Simulation summary

Q: What does PET-OMAD-S (machine-learned potential) give for Nb4Ta3 (I4/mmm, no. 139) (-2.4% biaxial strain parallel to (001), zero out-of-plane strain) (remark: without LO-TO splitting)?
A: The top optical phonon is 213 cm-1.

Task: estimate the MACE-MPA-0+D3(BJ) (machine-learned potential) result for BeS4Se2Zn5 (P3m1, no. 156) (remark: without LO-TO splitting).
Answer: top optical phonon 555 cm-1

Q: What does MACE-MPA-0 (machine-learned potential) give for NbSe12Y6 (R-3, no. 148) (remark: without LO-TO splitting)?
A: The top optical phonon is 196 cm-1.

Q: What does PBEsol give for InLiSeSnTe3 (P1, no. 1) (remark: without LO-TO splitting)?
A: The top optical phonon is 328 cm-1.

Task: estimate the HSE06 result for As2SSc3 (P-3m1, no. 164) (under biaxial strain of +3.6% in the (0001) plane) (remark: without LO-TO splitting).
Answer: top optical phonon 272 cm-1

Q: What does rVV10 give for AlSCl (P3m1) (+1.5% uniaxial strain along [1-100]) (remark: without LO-TO splitting)?
A: The top optical phonon is 551 cm-1.

Task: estimate the r2SCAN result for TaNbCuAl3 (R3m) (-1% uniaxial strain along [1-100]) (remark: without LO-TO splitting).
Answer: top optical phonon 557 cm-1

Q: What does PBEsol give for Ag2HgPbS2Se2 (Fmm2) (remark: without LO-TO splitting)?
A: The top optical phonon is 264 cm-1.

Task: estimate the HISS result for AlO2SY (P4mm, no. 99) (remark: without LO-TO splitting).
Answer: top optical phonon 646 cm-1

Task: estimate the PBEsol result for InAl3N3P (P3m1) (remark: without LO-TO splitting).
Answer: top optical phonon 703 cm-1

Task: estimate the LDA result for chalcopyrite cadmium tin arsenide (+1.6% biaxial strain parallel to (110), zero out-of-plane strain) (remark: without LO-TO splitting).
Answer: top optical phonon 217 cm-1

Q: What does SevenNet-0 (machine-learned potential) give for BrF2Rb (P63/mmc, no. 194) (under biaxial strain of -1% in the (0001) plane) (remark: without LO-TO splitting)?
A: The top optical phonon is 429 cm-1.